First-principles data

Q: What does DFT (r2SCAN) give for ZrFe₄Si₂ (Cmmm)?
A: The net moment is 1.48 μB/atom.

Q: What does DFT (r2SCAN) give for Ta₄SiO₁₂ (I-4)?
A: The net moment is 0.00 μB/atom.

Task: estimate the r2SCAN+rVV10 result for BaPtSb (P-6m2).
Answer: net moment 0.00 μB/atom

Q: What does r2SCAN+rVV10 give for Cd₃GaSb₃ (Cc)?
A: The net moment is 0.00 μB/atom.

Q: What does r2SCAN+rVV10 give for Rb₂CuInCl₆ (I4/mmm)?
A: The net moment is 0.00 μB/atom.

Task: estimate the r2SCAN+U result for Cs2CuFeF6 (I4/mmm).
Answer: net moment 0.00 μB/atom

Q: What does DFT (r2SCAN) give for ZrNi₄Cd (R-3m)?
A: The net moment is 0.00 μB/atom.

Q: What does DFT (r2SCAN) give for RbSn₂Ta₃O₁₀ (Amm2)?
A: The net moment is 0.00 μB/atom.

Task: estimate the DFT (r2SCAN) result for Zr6NiTe2 (P-62m).
Answer: net moment 0.00 μB/atom

Q: What does DFT (r2SCAN) give for Li₅MnN₄ (P-4m2)?
A: The net moment is 0.00 μB/atom.

Task: estimate the r2SCAN+U result for TlCo₂F₆ (Imma).
Answer: net moment 0.11 μB/atom

Task: estimate the DFT (r2SCAN) result for Ruddlesden-Popper Sr₂ZrO₄.
Answer: net moment 0.00 μB/atom

Task: estimate the DFT (r2SCAN) result for CuSiO₂F₂ (Cmcm).
Answer: net moment 0.00 μB/atom

Task: estimate the DFT (r2SCAN) result for NbReOs2 (Cmcm).
Answer: net moment 0.00 μB/atom

Q: What does DFT (r2SCAN) give for IrCuB (Fdd2)?
A: The net moment is 0.00 μB/atom.

Task: estimate the hybrid DFT (HSE06) result for LiNi2FeO4 (P2/m).
Answer: net moment 0.00 μB/atom

Task: estimate the hybrid DFT (HSE06) result for LuHfNS₂ (P2₁/c).
Answer: net moment 0.00 μB/atom

Task: estimate the DFT (r2SCAN) result for Ca₂Pd₆Cd₁₁ (R-3m).
Answer: net moment 0.00 μB/atom

Task: estimate the r2SCAN+rVV10 result for Cs3LiAg2Bi2 (C2/m).
Answer: net moment 0.00 μB/atom

Q: What does r2SCAN+rVV10 give for CsNaHfCl₆ (F-43m)?
A: The net moment is 0.00 μB/atom.

Q: What does DFT-PBE give for SiB₃O₆ (C2)?
A: The net moment is 0.00 μB/atom.

Q: What does DFT (r2SCAN) give for NaMgCd₃P₃ (R3m)?
A: The net moment is 0.00 μB/atom.

Q: What does DFT-PBEsol give for YPtAs (P63mc)?
A: The net moment is 0.00 μB/atom.

Task: estimate the DFT (r2SCAN) result for Fr₃AuSn₄ (Pmmn).
Answer: net moment 0.00 μB/atom